First-principles data

When monoclinic Fe2CoNiB4 (Pm) is calculated with GGA-PBE, the lattice constant a is 3.973 Å, the lattice constant b is 2.984 Å and the lattice constant c is 5.321 Å.
We ran GGA-PBE on Pb-site Al (next to 3 S, 1 Se and 2 Te) in monoclinic Pb4S2SeTe (P2/m) (1 out of 16) and found that its lattice constant a is 7.580 Å, its lattice constant b is 4.389 Å, its lattice constant c is 7.638 Å, its mean distance from the doped site to its 6 nearest neighbours is 2.842 Å and its change in volume per atom is -0.091 %.
When rhombohedral ZnAl (R-3m) is calculated with GGA-PBE, the lattice constant a is 2.868 Å, the lattice constant c is 13.34 Å, the density is 4.840 g/cm³, the mean distance to the nearest neighbour is 2.773 Å and the shortest distance between two atoms is 2.773 Å.
We ran GGA-PBE on monoclinic TiTaGe2Si2 (C2) and found that its lattice constant a is 4.934 Å, its lattice constant b is 8.520 Å, its lattice constant c is 5.022 Å, its density is 7.755 g/cm³, its mean distance to the nearest neighbour is 2.598 Å and its β of the conventional cell is 119.2 °.
We ran r²SCAN on trigonal PtCu3Al6 (P3m1) and found that its lattice constant a is 4.157 Å and its lattice constant c is 10.01 Å.
We ran r²SCAN on orthorhombic Pb4SnS5 (Immm) and found that its lattice constant a is 4.201 Å, its lattice constant b is 5.945 Å and its lattice constant c is 21.01 Å.
When B substituting for C (site 4 of 6) in WSi2C3 (P3m1) (1 in 24) is calculated with GGA-PBE, the lattice constant a is 3.122 Å, the lattice constant c is 16.30 Å, the mean distance from the doped site to its 4 nearest neighbours is 1.920 Å and the change in volume per atom is 0.951 %.
We ran GGA-PBE on AgLiS (F-43m) and found that its lattice constant a is 6.016 Å, its density is 4.480 g/cm³, its mean distance to the nearest neighbour is 2.605 Å and its mean distance from Ag to its 4 nearest neighbours is 2.605 Å.
When a slab cut parallel to the (101) plane of TiH2 (around 8 Å in thickness) is calculated with GGA-PBEsol, the lattice constant a is 3.177 Å, the lattice constant b is 5.215 Å and the height between the outermost atoms is 6.634 Å.
When S-site Cl (next to 2 Mo and 1 Re) in orthorhombic MoReS2Te2 (Imm2) (1 out of 8) is calculated with r²SCAN, the lattice constant a is 7.085 Å, the lattice constant b is 7.329 Å, the lattice constant c is 10.23 Å, the mean distance from the doped site to its 3 nearest neighbours is 2.398 Å and the change in volume per atom is -0.264 %.
We ran GGA-PBE on rhombohedral La2NP (R-3m) (+1% biaxial epitaxial strain on (0001), i.e. {111} referred to the cubic parent cell) and found that its lattice constant a is 4.025 Å and its lattice constant c is 19.77 Å.
When rhombohedral InGaMgO4 (R3m) is calculated with LDA, the lattice constant a is 3.308 Å, the lattice constant c is 25.01 Å, the density is 5.734 g/cm³, the mean distance to the nearest neighbour is 1.967 Å and the shortest distance between two atoms is 1.911 Å.
We ran GGA-PBEsol on cubic BaSnO3 (Pm-3m) and found that its lattice constant a is 4.122 Å. Experiment gives BaSnO3 (Pm-3m) a = 4.112 Å (cubic perovskite).
When Cd-site In in tetragonal KCdSb (P4/nmm) (1 out of 8) is calculated with GGA-PBEsol, the lattice constant a is 4.838 Å, the lattice constant c is 8.105 Å, the mean distance from the doped site to its 4 nearest neighbours is 2.960 Å and the change in volume per atom is 1.532 %.
We ran GGA-PBE on Ni-site Al (next to 12 Ni) in cubic Ni7Pt (Fm-3m) (1 out of 28) and found that its lattice constant a is 7.192 Å, its mean distance from the doped site to its 12 nearest neighbours is 2.558 Å and its change in volume per atom is 0.383 %.
When monoclinic InTaS2Se2 (Pm) is calculated with PBE+D3(BJ), the lattice constant a is 5.825 Å, the lattice constant b is 3.616 Å, the lattice constant c is 6.684 Å, the density is 6.114 g/cm³, the mean distance to the nearest neighbour is 2.524 Å and the β of the conventional cell is 92.30 °.
We ran r²SCAN on Ge5SiN8 (I-4) and found that its lattice constant a is 6.769 Å and its lattice constant c is 6.713 Å.
We ran GGA-PBEsol on Cd3Zn2S3Se2 (Cm) and found that its lattice constant a is 13.36 Å, its lattice constant b is 4.045 Å and its lattice constant c is 9.985 Å.
When a 2D form of In5GaSe6 is calculated with GGA-PBE, the lattice constant a is 6.995 Å, the mean distance to the nearest neighbour is 2.619 Å, the height between the outermost atoms is 5.286 Å and the mean distance from In to its 4 nearest neighbours is 2.707 Å.
When Hf-site Mo in monoclinic HfAl3 (C2/m) (1 out of 8) is calculated with GGA-PBEsol, the lattice constant a is 5.580 Å, the lattice constant b is 5.579 Å, the lattice constant c is 8.942 Å, the mean distance from the doped site to its 12 nearest neighbours is 2.828 Å and the change in volume per atom is -1.534 %.
We ran r²SCAN on N-site O (next to 3 Hf, 1 Ti and 2 Zr) in triclinic Hf2ZrTiN4 (P-1) (1 out of 16) and found that its lattice constant a is 3.172 Å, its lattice constant b is 5.486 Å, its lattice constant c is 5.504 Å, its mean distance from the doped site to its 6 nearest neighbours is 2.330 Å and its change in volume per atom is 0.125 %.
When trigonal Pb3SiC2 (P3m1) is calculated with rev-vdW-DF2, the lattice constant a is 3.373 Å, the lattice constant c is 12.62 Å, the density is 8.995 g/cm³, the mean distance to the nearest neighbour is 2.264 Å and the mean spacing of the layers is 12.62 Å.
We ran PBE+D3(BJ) on hexagonal TaTe2 (P63/mmc) and found that its lattice constant a is 3.649 Å, its lattice constant c is 26.30 Å, its density is 9.552 g/cm³, its mean distance to the nearest neighbour is 2.786 Å and its mean spacing of the layers is 6.576 Å. In the lab, TaTe2 (phase not stated) shows a density of 9.4 g/cm³ (monoclinic).
We ran GGA-PBE on Ag substituting for Au (next to 2 Au, 3 In and 4 Sn) in Au4In3Sn (Pmm2) (12.5% Ag) and found that its lattice constant a is 3.730 Å, its lattice constant b is 4.445 Å, its lattice constant c is 10.65 Å, its mean distance from the doped site to its 9 nearest neighbours is 2.972 Å and its change in volume per atom is -0.214 %.